Q: What does r2SCAN meta-GGA give for w-Al0.75Sc0.25N with 6.25% O on the anion sublattice and 2.08% compensating vacancies on the cation sublattice ((0001) film with ε_xx = ε_yy = -3% in the film plane, one Al35Sc12N45O3 SQS supercell, all dipoles reversed together via the layered hexagonal structure)?
A: The half of the polarisation reversal 2P_s along the c-axis is 128.8 μC/cm2.